First-principles data

triclinic SrMg5SeS5 (No. 1) | ωB97X (remark: doubtful: it includes the strain energy of another functional's geometry) | ΔH_mix relative to SrMg5Se6 (C2/m) and SrMg5S6 (C2/m): 7.127 meV atom⁻¹
monoclinic SrMg5Se2S4 (No. 5) | SCAN+rVV10 (remark: doubtful: it includes the strain energy of another functional's geometry) | ΔH_mix relative to SrMg5Se6 (C2/m) and SrMg5S6 (C2/m): 11.18 meV atom⁻¹